Compound	Symmetry	System	Functional	Remark	Result
rhombohedral Ga3FeO6	R3, rhombohedral	-	PET-OMat-S (machine-learned potential)	-	energy of mixing ΔE_mix (reference states: Fe2O3 and Ga2O3, both in space group R-3c) -5.159 meV per atom
tetragonal Co2ZnSn	P4/mmm, tetragonal	(110) slab, film thickness 6.4 Å	DFT-PBE	-	density of states within about 0.2 eV of the Fermi energy 1.059 states/eV per atom
hexagonal ZrMoP	P-62m, hexagonal	-	SevenNet-0 (machine-learned potential)	-	ΔEf -1.03 eV atom⁻¹
monoclinic ordered W0.8Mo0.2S2	Cm, monoclinic	-	vdW-DF2	-	computed lowest direct band-gap energy E_dir 1.446 eV
t-HfO2	-	Ta_Hf, doped at 1 in 8, biaxially strained by +0.5% in the (001) plane	MACE-MPA-0 (machine-learned potential)	-	substitutional energy 2.00 eV
trigonal Zn2PBr	P3m1, trigonal	-	PBEsol+D3(BJ)	-	average volume per atom 22.5 Å^3/atom
trigonal W2SSeTe2	P3m1, trigonal	As_S, 1 in every 4 substituted	rev-vdW-DF2	doubtful: the moment doesn't fit the electron count, so bands are partly filled on this k-mesh	net spin magnetization integrated over the cell 0.553 Bohr magnetons; maximum local spin moment 0.066 Bohr magnetons
Li2SiGeO5	Cc	-	AM05	doubtful: it includes the strain energy of another functional's geometry	ΔEf -2.21 eV atom⁻¹